Within ωB97M-V/SMD//B3LYP-D4, the aqueous cleavage of the Si-N bond of Si(NHSiH3)3-NH2 (a cluster model of silicon nitride) by water (helped by H2PO4⁻) (3 further explicit waters, etchant at 1 mol/L, associative path) (remark: this method missed its lab check; the change with temperature is unreliable; another of the molecules may react from a side branch more easily; ωB97M-V's Si-N barriers are far below those from measured etch rates) is found to have a Gibbs energy barrier at 80 °C (largest rise from the reactants or any minimum reached first) of 59.2 kJ/mol and a Gibbs energy barrier at 160 °C (largest rise from the reactants or any minimum reached first) of 77.1 kJ/mol.
the reaction Cu(hfac)(cod)* → Cu(cyclo[CH2CH2CHCHCH2CHCHCH])(hfac)* + H* on Al/Cu-terminated θ-CuAl2(101) (cod: 1,5-cyclooctadiene, hfac: hexafluoroacetylacetonate) was studied in RPBE//rev-vdW-DF2 (remark: this method puts whole depositions too far uphill; a bond is so stretched that an adsorbate may be little more than its pieces), where its reaction energy (each species adsorbed separately) equals 0.46 eV.
Within DD-r2SCAN, oxygen-site nitrogen adjacent to hafnium-site tantalum (N_O–Ta_Hf) in monoclinic HfO2 (O site with 3 Hf ligands, mean bond length 2.08 Å, net spin moment 0 μB when the charge is +2 and 1 μB when it is +1) (remark: one charge is never the lowest (negative U); a lower electronic state was found; such values missed their lab check) is found to have a vertical emission energy if radiative (electron capture at charge +2) of 0.95 eV.
Within optB88-vdW//rev-vdW-DF2, RhCl3 adsorbed on Al/Rh-terminated RhAl(110) precovered with 11.9 H per nm² (1.01 nm² cell) (remark: the same calculation in rev-vdW-DF2 missed its lab check on clean surfaces; it may split as it lands; an adsorbed state may be short-lived) is found to have a change in adsorption energy from the clean surface (positive if weaker) of -0.01 eV.
Ti diffusion along the Σ11 (113)[1-10] symmetric tilt grain boundary in bcc Mo was studied in RPBE (remark: the same calculation in r2SCAN missed its lab check), where its activation energy including any defect formation (along [1-10]) equals 2.61 eV, its activation energy including any defect formation (along [33-2]) equals 2.84 eV, its activation energy in the easiest direction minus the bulk's equals -1.48 eV and its activation energy in the easiest direction minus the bulk's, plus the segregation energy equals -1.75 eV.
the gas-phase reaction HfCpCl3 + Si(NH2)(OSiH3)3 → Hf(NHSi(OSiH3)3)CpCl2 + HCl (second reactant: a molecular model of an amino group on oxide; surface modeled: silicon oxynitride) was studied in ωB97X-D3(BJ), where its Hf-Cl distance (reacting bond in the first reactant) equals 2.35 Å, its Hf-Cl Mayer bond order (reacting bond in the first reactant) equals 1.10, its Hirshfeld charge on the Hf in the first reactant equals 0.56 e, its H-N distance (reacting bond in the second reactant) equals 1.01 Å and its H-N Mayer bond order (reacting bond in the second reactant) equals 0.93.
Within PBEsol ΔSCF on r2SCAN+rVV10 geometries, a C atom (in a molecule with no bond to the surface; bonded to 2 H and 2 C; one of 2 alike) of intact adsorbed BuPO3H2 on α-cristobalite SiO2(101) with 2.4 OSiMe3 and 2.4 OH per nm² (coverage 0.61 per nm²) (remark: its lab check passed, but had no case like this; one of several forms of this termination) is found to have a core-level C 1s binding energy (from the vacuum level of the adsorbate-free surface, calibrated to one measured line) of 290.11 eV.
Within G0W0@ωB97X-D3(BJ)//ωB97X-D3(BJ), gaseous MoF5(NHMe) (name: pentafluoro(methylamido)molybdenum) (remark: not checked against measurements) is found to have a binding energy of occupied level 1 (counted from the highest, with levels of like energy grouped) of 11.3 eV, a binding energy of occupied level 2 (counted from the highest, with levels of like energy grouped) of 13.7 eV, a binding energy of occupied level 3 (counted from the highest, with levels of like energy grouped) of 14.0 eV, a binding energy of occupied level 4 (counted from the highest, with levels of like energy grouped) of 14.3 eV, a binding energy of occupied level 5 (counted from the highest, with levels of like energy grouped) of 14.9 eV and a binding energy of occupied level 6 (counted from the highest, with levels of like energy grouped) of 14.9 eV.
RhF6 adsorbed on O-precovered Rh(111) with 9.9 O atoms per nm² (1.01 nm² surface supercell) was studied in rev-vdW-DF2 (remark: the layer rearranges into a higher form than its reference, and a lower one may exist; the search may have missed a lower arrangement of the layer), where its net Bader charge on the adsorbate equals -1.11 e, its work function change on adsorption equals 1.47 eV and its highest harmonic wavenumber of the adsorbate equals 644 cm-1.
the (11-25) twin boundary in WC-type WC was studied in PBEsol + Landauer transport (remark: the same calculation in r2SCAN missed its lab check on pure metals' clean boundaries), where its specific resistance equals 6.32 fΩ m², its mean electron reflection probability equals 63.3 % and its Landauer conductance per area equals 0.1002 ×10¹⁵ S/m².
A gain peak (mostly the antisymmetric deformation of CH3 bonded to Si) in the infrared difference spectrum (after less before, reacting groups only, field normal to the surface, 20 cm-1 line width) of the step SiMe3(NMe2) → SiMe3* + NMe2* on adsorbate-free Ag(111) (1.2 nm² supercell) was studied in r2SCAN+rVV10 (remark: not checked against measurements; the product may have lower forms), where its infrared intensity gained (per cell, as that of one line of the same height) equals 2.8 km/mol.
C on Si's site next to Mg on Si's site in 4H-SiC (P63mc) (4H polytype, charge -2, C1 symmetry) was studied in RPBE at r2SCAN's lattice, where its mean distance from C to 2 C neighbours (for the defect's C) equals 1.617 Å.
an excess Ir atom in non-crystalline MgSiO3 (EF = E_CBM − Eg/2) was studied in HSE06 on r2SCAN geometries (remark: not checked against measurements; a learned potential made the glass), where its most stable charge state equals 1 e.
The reaction As-Se + HCl → As-Cl + H-Se of one molecule with one As-Se bond in amorphous As2Se3 (at one 2.43 Å bond picked for a low transition state and for a low product, with the attacked As bonded to 3 Se, and the leaving Se to 2 As at an angle of 88° to the bond, with the molecule beside it, before it reacts) was studied in r2SCAN+rVV10 (remark: a learned potential made the glass), where its Bader charge of the attacked As equals 0.56 e, its Bader charge of the leaving Se equals -0.39 e, its Bader charge of the molecule's Cl equals -0.38 e and its Bader charge of the transferred H equals 0.32 e.
cubic TaC (Fm-3m) (pure shear stress on the (001) plane in the [110] direction) was studied in r²SCAN (remark: past the first instability in r2SCAN), where its strain normal to the plane (at 21% shear strain) equals 1.8 %, its strain normal to the plane (at 24.5% shear strain) equals 2.9 %, its strain normal to the plane (at 25.7% shear strain) equals 3.3 %, its strain normal to the plane (at 28% shear strain) equals 4.3 % and its strain normal to the plane (at 31.5% shear strain) equals 6.2 %.
Within PBEsol on rescaled r2SCAN geometries, a freestanding 1.61 nm thick membrane with (10-10) surface orientation, made of hexagonal TaSi2 (P6_222) (23 atomic planes thick, silicon outermost on each side, initially 0.66 Å from the silicon plane beneath, conduction along [1-210] at 300 K) (remark: not checked against measurements) is found to have a ballistic conductance per width (Fermi level shifted by -0.2 eV) of 4.75 G₀/nm, a ballistic conductance per width (Fermi level shifted by -0.1 eV) of 4.84 G₀/nm, a ballistic conductance per width (Fermi level shifted by +0.1 eV) of 5.22 G₀/nm and a ballistic conductance per width (Fermi level shifted by +0.2 eV) of 4.56 G₀/nm.
Within TASK on r2SCAN geometries, N-doped ZnTe (F-43m, 5.6×10²⁰ cm⁻³, 3.12% of Te sites substituted) (neutral dopants in a periodic supercell, lattice constants fixed at the undoped r2SCAN+rVV10 values, without SOC) (remark: the same calculation in HSE06 missed its lab check) is found to have a theoretical change in the band gap on doping (between the host-like band edges) of -0.548 eV.
a vacancy on a Si site near the interface of pseudomorphic Si on Si0.75Ge0.25(001) (2.0 Å into the Si from interface 1, at a site bonded to 4 Si) was studied in HSE06 (remark: one site in one model; a nearby site is lower; a lower state of another sort isn't counted; this method missed its lab check), where its transition level above valence band of Si (-1/-2) equals 0.93 eV and its transition level below conduction band of Si (-1/-2) equals 0.05 eV.
the elementary step CNH* → NH* + C* on Ti5Si3(0001) with mixed Si/Ti termination was studied in r2SCAN+rVV10//rev-vdW-DF2 (remark: not checked against measurements; run without spin, with rev-vdW-DF2's change with spin added; the program warned about an electronic state; an adsorbed atom has sunk below the surface), where its reaction energy (each species adsorbed separately) equals -3.50 eV.
interstitial F in amorphous In-Ga-Zn oxide (In:Ga:Zn = 1:3:2) (at a site where it rests at charge -1 as a fluoride ion, with F bonded to Ga at 2.00 Å, In at 2.24 Å, Fermi level at the conduction band minimum, against ½F2) was studied in HISS (remark: a learned potential made the glass; not checked against measurements; one site in one model), where its formation energy (charge -1) equals -4.18 eV.
Within optB86b-vdW on r2SCAN geometries, vacancy-assisted indium migration in trigonal Ta2N (P-31m) (on the Ta sublattice, in a pair with one Ta vacancy) (remark: the same calculation in r2SCAN missed its lab check) is found to have an activation energy of diffusion at a fixed vacancy concentration of 3.41 eV.
Within DD-PBE0 + transition-state theory with r2SCAN prefactors, Cl on O's site in amorphous In-Ga oxide (In:Ga = 1:2) (mean over sites) (remark: a learned potential made the glass; not checked against measurements; a lower hop is often missed; one hop doesn't show how mobile it is) is found to have a log10 of the lowest-barrier hop's rate per second (charge +1, Cl moves to another place, at 100 °C) of -13.3, a log10 of the lowest-barrier hop's rate per second (charge +1, Cl moves to another place, at 250 °C) of -5.6 and a log10 of the lowest-barrier hop's rate per second (charge +1, Cl moves to another place, at 400 °C) of -1.3.
Within ωB97X-D3(BJ), the transition state of the gas-phase protolysis SiH3N(CH3)2 + (CH3)3CNH2 → SiH2(N(CH3)2)(NHC(CH3)3) + H2 (singlet PES) is found to have a magnitude of the imaginary frequency of 1447 cm-1, a Si-H distance (additional bond between the two reactants) of 1.93 Å, a Si-H Mayer bond order (additional bond between the two reactants) of 0.17 and a total Hirshfeld charge on the first reactant's atoms of -0.16 e.
Within r2SCAN+rVV10, AlN (wurtzite), Li content 2.08% and Ti content 4.17% of cation sites (cell relaxed to zero stress, single Al45Ti2LiN48 SQS, lowest-energy polarization inversion path found with no imposed uniformity, 48 f.u.) (remark: not checked against measurements) is found to have a switching barrier of 83.5 meV per formula unit.
Within TASK on r2SCAN+rVV10 geometries, a shorted capacitor of polar (Pca21) HfO2 (001) between Si-ended CoSi2(001) electrodes (8 cation planes thick, fluorite-type CoSi2 strained to fit the film, abrupt single-domain model, polarization counted from cubic fluorite) (remark: the same calculation in r2SCAN+rVV10 missed its lab check; the electrode is strained by up to 5.6%; includes any change in the interface's bonding) is found to have a change in the electron barrier on polarization switching (pointing away from the electrode minus toward it) of 0.00 eV.
Within r²SCAN, zinc blende GaN with Sr on 4.17% of the cation sites and Ti on 4.17% of the cation sites (stress-free, one quasi-random Ga44Sr2Ti2N48 cell) (remark: not checked against measurements) is found to have a lattice constant a of 4.546 Å.
Nitrogen-site carbon adjacent to aluminum-site hafnium (C_N–Hf_Al) in wurtzite AlN (charge state 0) was studied in r²SCAN (remark: such values missed their lab check), where its initial-state N 1s binding-energy shift from the perfect crystal (mean over 3 atoms 2.5 Å from the defect's centre) equals 0.14 eV, its initial-state N 1s binding-energy shift from the perfect crystal (mean over 3 atoms 3.9 Å from the defect's centre, the 3rd highest in value of 3 sorts there) equals -0.18 eV, its initial-state N 1s binding-energy shift from the perfect crystal (one atom 3.9 Å from the defect's centre, the 2nd highest in value of 3 sorts there) equals 0.18 eV and its initial-state N 1s binding-energy shift from the perfect crystal (one atom 3.9 Å from the defect's centre, the highest in value of 3 sorts there) equals 0.48 eV.
Within r²SCAN, an O atom (bonded to 1 In and 2 Ga; 3.14 Å from the defect) at an O vacancy (charge 0; the missing O was bonded to 1 In and 2 Ga; nearest metals Ga at 1.3 Å, Ga at 1.4 Å, In at 2.6 Å, Ga at 3.3 Å and In at 3.7 Å) in a-InGaO (In:Ga = 1:5) (remark: not checked against measurements; a learned potential made the glass; with the core hole its sign may differ) is found to have an initial-state O 1s binding-energy shift (relative to its element's mean in the defect-free film) of -0.48 eV and an initial-state O 1s binding-energy shift (relative to the same atom without the defect) of -0.05 eV.
Within PBE0-D3(BJ) on r2SCAN+rVV10 geometries, the reaction Si-C + HBr → Si-Br + H-C of one molecule with one Si-C bond in H-free amorphous silicon oxycarbide with 9 at.% C (Si42C10O64 model) (single typical site, bond length 1.85 Å, target Si coordination: 3 O and 1 C, leaving C coordination: 4 Si, angles to the bond at C: 106°, 114°, 122°) (remark: the glass is a bond-switching model) is found to have a theoretical gap of the cell at Γ (before the molecule comes) of 6.71 eV, a theoretical gap of the cell at Γ (with the molecule beside it, before it reacts) of 6.66 eV and a theoretical gap of the cell at Γ (in the product) of 6.67 eV.
gaseous SiH2(SH) (name: dihydrido(sulfanyl)silicon) was studied in G0W0@ωB97X-D3(BJ)//ωB97X-D3(BJ) (remark: not checked against measurements), where its binding energy of occupied level 1 (counted from the highest, with levels of like energy grouped) equals 8.4 eV, its binding energy of occupied level 2 (counted from the highest, with levels of like energy grouped) equals 10.3 eV, its binding energy of occupied level 3 (counted from the highest, with levels of like energy grouped) equals 10.9 eV, its binding energy of occupied level 4 (counted from the highest, with levels of like energy grouped) equals 12.0 eV, its binding energy of occupied level 5 (counted from the highest, with levels of like energy grouped) equals 12.3 eV and its binding energy of occupied level 6 (counted from the highest, with levels of like energy grouped) equals 12.7 eV.
Li on Ga's site next to a vacancy of O in beta-Ga2O3 (C2/m) (on the Ga site with 4 O neighbours at a mean 1.84 Å and the O site with 3 Ga neighbours at a mean 1.91 Å, net spin 1 μB at charge +1 and 0 μB at charge 0) was studied in DD-r2SCAN, where its transition level above valence band (+1/0) equals 1.77 eV and its transition level below conduction band (+1/0) equals 3.77 eV.
Within r²SCAN, polar o-HfO2 with 6.25% of the cations replaced by Lu and 1.56% of the O sites left vacant as compensation ((001)-oriented film, ε = +2% (biaxial), one Hf30Lu2O63 special quasirandom structure, monodomain, x1 along the long cell axis, x3 along P referenced to fluorite) (remark: not checked against measurements) is found to have an elastic constant C11 of 218 GPa, an elastic constant C22 of 365 GPa, an elastic constant C33 of 359 GPa, an elastic constant C23 of 107 GPa, an elastic constant C13 of 59 GPa and an elastic constant C12 of 65 GPa.